H₃OBr (R3m, #160)
functional: HSE06+D3
calculated lowest direct bandgap: 5.742 eV

Zr2TiV3O2 (Imm2)
functional: PET-OMat-S (machine-learned potential)
highest Γ-point phonon frequency of the simulation cell: 475.1 cm^-1

WSCl₄ (P1̄, #2), under 1 GPa
functional: HISS
calculated lowest direct bandgap: 3.120 eV

CaCuSb (P6₃/mmc, #194), fixed CaCuAs cell
functional: HISS
lowest zone-centre optic mode frequency (negative when imaginary): 26.27 cm^-1